Simulation summary

* aqueous cleavage of the Si-Ge bond of Si(OSiH3)(GeH3)2-GeH3 (a cluster model of SiGe under its native oxide) by F⁻, associative pathway, 3 additional explicit waters, etchant concentration 1 mol/L: ωB97M-V/C-PCM//B3LYP-D4 (remark: this method missed its lab check; no saddle was found, so a constrained structure stands in for it) Gibbs energy of the second transition state relative to the separated reactants (Si-Ge breaks, 25 °C) 41.2 kJ/mol
* aqueous cleavage of the Si-Si bond of Si(OSiH3)(SiH3)2-SiH3 (a cluster model of silicon under its native oxide) by F⁻, associative pathway, 3 additional explicit waters, etchant concentration 1 mol/L: LC-ωPBE-D3(BJ)/SMD//B3LYP-D4 (remark: this method missed its lab check; no saddle was found, so a constrained structure stands in for it) Gibbs energy of the second transition state relative to the separated reactants (Si-Si breaks, 25 °C) 91.4 kJ/mol
* Si-O bond breaking by H2O in the water-solvated Si(OSiH3)2(OH)-OSiH3 cluster model of SiO2, model with 3 extra explicit waters, reacting associatively in pure water: LC-ωPBE-D3(BJ)/SMD//B3LYP-D4 (remark: this method missed its lab check; in ωB97M-V/SMD it lies below a neighboring minimum, so is no barrier from that side) Gibbs energy of the second transition state relative to the separated reactants (H transfer, 25 °C) 74.4 kJ/mol, Gibbs energy of the third transition state relative to the separated reactants (H transfer, 25 °C) 73.0 kJ/mol
* aqueous etching reaction in which HF acts with H3PO4 to split the Si–N bond of Si(NH2)3-NHSiH3 (a model cluster for Si3N4), extra explicit H2O: 3, etchant: 1 mol/L, preassociated, mechanism: associative: LC-ωPBE-D3(BJ)/SMD//B3LYP-D4 (remark: this method missed its lab check; in ωB97M-V/SMD it lies below a neighboring minimum, so is no barrier from that side) Gibbs energy of the second transition state relative to the separated reactants (H transfer, 25 °C) -81.9 kJ/mol, Gibbs energy of the fourth transition state relative to the separated reactants (H transfer, 25 °C) -110.1 kJ/mol
* the aqueous cleavage of the B-N bond of B(OH)2-NHSiH3 (a cluster model of SiBN) by acid hydrolysis with H3O⁺, 3 further explicit waters, etchant at 1 mol/L, associative path: LC-ωPBE-D3(BJ)/SMD//B3LYP-D4 (remark: this method missed its lab check; in ωB97M-V/SMD it lies below a neighboring minimum, so is no barrier from that side) Gibbs energy of the second transition state relative to the separated reactants (H transfer, 25 °C) 20.8 kJ/mol
* the aqueous cleavage of the Si-H bond of SiH(SiH3)2-H (a cluster model of silicon) by NH3, 3 further explicit waters, etchant at 1 mol/L, direct path with no adduct: ωB97M-V/SMD//B3LYP-D4 (remark: this method missed its lab check; in ωB97M-V/SMD it lies below a neighboring minimum, so is no barrier from that side) Gibbs energy of the second transition state relative to the separated reactants (H transfer, 25 °C) 152.8 kJ/mol
* aqueous-phase scission of the silicon–tin bond in SiH3-SnH3 (a molecular model for SiGeSn) by the HF2⁻ ion, associative pathway, 3 additional explicit waters, etchant concentration 1 mol/L: r2SCAN-D4/SMD//B3LYP-D4 (remark: this method missed its lab check; no saddle was found, so a constrained structure stands in for it) Gibbs energy of the second transition state relative to the separated reactants (Si-Sn breaks, 25 °C) 45.0 kJ/mol
* aqueous MoO2(OH)-OMoO2OH + NH3 reaction (Mo–O cleavage, MoO3 cluster model), microsolvated by 3 extra waters, 1 mol/L etchant, metal binds the entering ligand first: ωB97M-V/C-PCM//B3LYP-D4 (remark: this method missed its lab check; the vibrations don't confirm a saddle; includes the metal's uptake of water; the metal may hold too few waters; forms with a further bridge, which can be much lower, were left out) Gibbs energy of the second transition state relative to the separated reactants (Mo-O breaks, 25 °C) -4.4 kJ/mol
* Si–Si bond rupture in aqueous medium with OH⁻ as the etching species (silicon represented by the cluster Si(OH)3–SiH3), no further explicit waters, etchant at 1 mol/L, associative path: LC-ωPBE-D3(BJ)/SMD//B3LYP-D4 (remark: this method missed its lab check; in ωB97M-V/SMD it lies below a neighboring minimum, so is no barrier from that side; with so few waters the separated reactants lie too high, so the etchant seems too reactive) Gibbs energy of the second transition state relative to the separated reactants (Si-Si breaks, 25 °C) -27.2 kJ/mol
* H3O⁺-assisted cleavage of the Ge–O bond by HF in water for the Ge(OH)3-OGe(OH)3 cluster model of GeO2, extra explicit H2O: 3, etchant: 1 mol/L, preassociated, mechanism: associative: r2SCAN-D4/SMD//B3LYP-D4 (remark: this method missed its lab check; in ωB97M-V/SMD it lies below a neighboring minimum, so is no barrier from that side) Gibbs energy of the second transition state relative to the separated reactants (H transfer, 25 °C) 5.5 kJ/mol
* aqueous oxidation of the Si-C bond of Si(OSiH3)3-CH3 (a cluster model of a low-k organosilicate) by peracetic acid, reactants plus 3 explicit H2O, etchant conc. 1 M, multistep oxidative route: ωB97M-V/C-PCM//B3LYP-D4 (remark: this method missed its lab check; probably too high, as this functional overestimates saddles with a long O-O bond) Gibbs energy of the second transition state relative to the separated reactants (C-O forms, Si-C breaks, O-O breaks and H transfer, 25 °C) 181.0 kJ/mol
* Si–N bond cleavage by aqueous OH⁻ in the silicon nitride cluster model Si(NH2)3-NHSi(OH)3, associative pathway, 3 additional explicit waters, etchant concentration 1 mol/L: ωB97M-V/C-PCM//B3LYP-D4 (remark: this method missed its lab check; in ωB97M-V/SMD it lies below a neighboring minimum, so is no barrier from that side) Gibbs energy of the second transition state relative to the separated reactants (2 H transfers, 25 °C) 35.7 kJ/mol, Gibbs energy of the fourth transition state relative to the separated reactants (H transfer, 25 °C) 20.8 kJ/mol
* the aqueous cleavage of the Si-O bond of Si(NHSiH3)(OSiH3)(OH)-OSiH3 (a cluster model of silicon oxynitride) by H3PO4, 3 further explicit waters, etchant at 1 mol/L, associative path: LC-ωPBE-D3(BJ)/SMD//B3LYP-D4 (remark: this method missed its lab check; in ωB97M-V/SMD it lies below a neighboring minimum, so is no barrier from that side) Gibbs energy of the second transition state relative to the separated reactants (2 H transfers, 25 °C) 49.8 kJ/mol
* aqueous Ge(OH)3-OGeH3 + HF reaction (Ge–O cleavage, GeO2 cluster model), associative pathway, 3 additional explicit waters, etchant concentration 1 mol/L: PBE0-D3(BJ)/SMD//B3LYP-D4 (remark: this method missed its lab check; in ωB97M-V/SMD it lies below a neighboring minimum, so is no barrier from that side) Gibbs energy of the second transition state relative to the separated reactants (H transfer, 25 °C) 14.8 kJ/mol
* the aqueous cleavage of the Si-N bond of Si(NH2)2F-NHSiH3 (a cluster model of silicon nitride) by HF2⁻, 6 further explicit waters, etchant at 1 mol/L, associative path: LC-ωPBE-D3(BJ)/SMD//B3LYP-D4 (remark: this method missed its lab check; in ωB97M-V/SMD it lies below a neighboring minimum, so is no barrier from that side) Gibbs energy of the second transition state relative to the separated reactants (2 H transfers, 25 °C) 4.5 kJ/mol
* Ge-O bond cleavage in GeH3-OH by HCl in aqueous solution, extra explicit H2O: 3, etchant: 1 mol/L, preassociated, mechanism: associative: DLPNO-CCSD(T)/CBS//B3LYP-D4 plus ωB97M-V/SMD solvation (remark: this method missed its lab check; no saddle was found, so a constrained structure stands in for it) Gibbs energy of the second transition state relative to the separated reactants (Ge-O breaks, 25 °C) -7.0 kJ/mol
* hydrolysis in liquid water of the Si–O linkage of a Si(CH3)2F-OSiH3 cluster representing a low-dielectric-constant organosilicate, model with 3 extra explicit waters, reacting associatively in pure water: DLPNO-CCSD(T)/CBS//B3LYP-D4 plus ωB97M-V/SMD solvation (remark: this method missed its lab check; in ωB97M-V/SMD it lies below a neighboring minimum, so is no barrier from that side) Gibbs energy of the second transition state relative to the separated reactants (Si-O breaks and H transfer, 25 °C) 99.8 kJ/mol
* aqueous cleavage of the B-O bond of B(OH)2-OSi(OH)3 (a cluster model of borosilicate glass) by water (helped by ethylenediamine), associative pathway, 3 additional explicit waters, etchant concentration 1 mol/L: ωB97M-V/SMD//B3LYP-D4 (remark: this method missed its lab check; in ωB97M-V/SMD it lies below a neighboring minimum, so is no barrier from that side) Gibbs energy of the second transition state relative to the separated reactants (2 H transfers, 25 °C) 30.6 kJ/mol
* aqueous-phase scission of the silicon–nitrogen bond in Si(NH2)3-N(CH3)2 (a molecular model for SiCN) by the F⁻ ion, associative pathway, 3 additional explicit waters, etchant concentration 1 mol/L: ωB97M-V/C-PCM//B3LYP-D4 (remark: this method missed its lab check; in ωB97M-V/SMD it lies below a neighboring minimum, so is no barrier from that side) Gibbs energy of the second transition state relative to the separated reactants (H transfer, 25 °C) 58.7 kJ/mol
* the aqueous cleavage of the Si-Si bond of SiH2(OH)-SiF3 (a cluster model of silicon) by water, 3 further explicit waters, in pure water, associative path: DLPNO-CCSD(T)/CBS//B3LYP-D4 plus ωB97M-V/SMD solvation (remark: this method missed its lab check; in ωB97M-V/SMD it lies below a neighboring minimum, so is no barrier from that side) Gibbs energy of the second transition state relative to the separated reactants (H transfer, 25 °C) 56.2 kJ/mol, Gibbs energy of the third transition state relative to the separated reactants (Si-Si breaks, 25 °C) 68.4 kJ/mol, Gibbs energy of the fourth transition state relative to the separated reactants (2 H transfers, 25 °C) 44.2 kJ/mol
* the aqueous cleavage of the Si-H bond of SiH2F-H by water, 3 further explicit waters, in pure water, associative path: PBE0-D3(BJ)/SMD//B3LYP-D4 (remark: this method missed its lab check; in ωB97M-V/SMD it lies below a neighboring minimum, so is no barrier from that side) Gibbs energy of the second transition state relative to the separated reactants (2 H transfers, 25 °C) 50.9 kJ/mol
* cleavage of the Si–Br bond in Si(SiH3)3–Br (a cluster model of halogen-etched silicon) by HF in aqueous solution, associative pathway, 3 additional explicit waters, etchant concentration 1 mol/L: ωB97M-V/SMD//B3LYP-D4 (remark: this method missed its lab check; no saddle was found, so a constrained structure stands in for it) Gibbs energy of the second transition state relative to the separated reactants (Si-Br breaks, 25 °C) 37.5 kJ/mol
* the aqueous cleavage of the Si-O bond of Si(OH)3-OSiH3 (a cluster model of SiO2) by water, 4 further explicit waters, in pure water, associative path: LC-ωPBE-D3(BJ)/SMD//B3LYP-D4 (remark: this method missed its lab check; in ωB97M-V/SMD it lies below a neighboring minimum, so is no barrier from that side) Gibbs energy of the second transition state relative to the separated reactants (H transfer, 25 °C) 78.6 kJ/mol, Gibbs energy of the third transition state relative to the separated reactants (Si-O breaks, 25 °C) 75.3 kJ/mol
* Si-N bond scission by aqueous HF in Si(NHSiH3)F2-NHSiH3 (a model cluster for Si3N4), associative pathway, 3 additional explicit waters, etchant concentration 1 mol/L: r2SCAN-D4/SMD//B3LYP-D4 (remark: this method missed its lab check; in ωB97M-V/SMD it lies below a neighboring minimum, so is no barrier from that side) Gibbs energy of the second transition state relative to the separated reactants (H transfer, 25 °C) 0.9 kJ/mol
* the aqueous cleavage of the Si-N bond of Si(OH)3-NH2 (a cluster model of silicon nitride) by water (helped by H3PO4), 3 further explicit waters, etchant at 1 mol/L, associative path: r2SCAN-D4/SMD//B3LYP-D4 (remark: this method missed its lab check; in ωB97M-V/SMD it lies below a neighboring minimum, so is no barrier from that side) Gibbs energy of the second transition state relative to the separated reactants (H transfer, 25 °C) -19.1 kJ/mol
* aqueous-phase scission of the silicon–oxygen bond in Si(OSiH3)2Cl-OSiH3 (a molecular model for SiO2) by the HF2⁻ ion, associative pathway, 3 additional explicit waters, etchant concentration 1 mol/L: ωB97M-V/C-PCM//B3LYP-D4 (remark: this method missed its lab check; in ωB97M-V/SMD it lies below a neighboring minimum, so is no barrier from that side) Gibbs energy of the second transition state relative to the separated reactants (H transfer, 25 °C) 35.1 kJ/mol
* aqueous-phase scission of the silicon–nitrogen bond in Si(OH)3-NHBH2 (a molecular model for SiBN) by the HF2⁻ ion, associative pathway, 3 additional explicit waters, etchant concentration 1 mol/L: ωB97M-V/C-PCM//B3LYP-D4 (remark: this method missed its lab check; in ωB97M-V/SMD it lies below a neighboring minimum, so is no barrier from that side) Gibbs energy of the second transition state relative to the separated reactants (H transfer, 25 °C) 70.0 kJ/mol
* aqueous cleavage of the Si-N bond of Si(NH2)2(OH)-NHSiH3 (a cluster model of silicon nitride) by H2O2 (keeping its O-O bond), associative pathway, 3 additional explicit waters, etchant concentration 1 mol/L: ωB97M-V/C-PCM//B3LYP-D4 (remark: this method missed its lab check; in ωB97M-V/SMD it lies below a neighboring minimum, so is no barrier from that side) Gibbs energy of the second transition state relative to the separated reactants (H transfer, 25 °C) 28.1 kJ/mol
* aqueous Sc(OH)F(H2O)-OSc(OH)2(H2O) + H3PO4 reaction (Sc–O cleavage, Sc2O3 cluster model), microsolvated by 3 extra waters, 1 mol/L etchant, metal binds the entering ligand first: ωB97M-V/C-PCM//B3LYP-D4 (remark: this method missed its lab check; in ωB97M-V/SMD it lies below a neighboring minimum, so is no barrier from that side; includes the metal's uptake of water; the metal may hold too few waters; forms with a further bridge, which can be much lower, were left out) Gibbs energy of the second transition state relative to the separated reactants (H transfer, 25 °C) -127.5 kJ/mol, Gibbs energy of the third transition state relative to the separated reactants (Sc-O breaks, 25 °C) -114.1 kJ/mol
* cleavage of the Si–Cl bond in SiH(SiH3)2–Cl (a cluster model of halogen-etched silicon) by HF in aqueous solution, associative pathway, 3 additional explicit waters, etchant concentration 1 mol/L: ωB97M-V/C-PCM//B3LYP-D4 (remark: this method missed its lab check; in ωB97M-V/SMD it lies below a neighboring minimum, so is no barrier from that side) Gibbs energy of the second transition state relative to the separated reactants (Si-Cl breaks and H transfer, 25 °C) 7.4 kJ/mol
* aqueous Si–Si hydrolysis of the silicon model cluster SiH(OH)2–SiH3, +3 explicit H2O, pure H2O, direct, no adduct: DLPNO-CCSD(T)/CBS//B3LYP-D4 plus ωB97M-V/SMD solvation (remark: this method missed its lab check; in ωB97M-V/SMD it lies below a neighboring minimum, so is no barrier from that side) Gibbs energy of the second transition state relative to the separated reactants (2 H transfers, 25 °C) 79.8 kJ/mol
* aqueous Si–N hydrolysis of the Si(NHSiH3)3-NH2 cluster model of SiN_x with water as the attacking species, model with 3 extra explicit waters, reacting associatively in pure water: DLPNO-CCSD(T)/CBS//B3LYP-D4 plus ωB97M-V/SMD solvation (remark: this method missed its lab check; in ωB97M-V/SMD it lies below a neighboring minimum, so is no barrier from that side) Gibbs energy of the second transition state relative to the separated reactants (Si-N breaks, 25 °C) 6.7 kJ/mol